Calculated properties

Within mBEEF, MgZn$_4$SSe$_4$ (R3m, rhombohedral) (remark: doubtful: it includes the strain energy of another functional's geometry) is found to have an energy of formation of -0.88 eV per atom.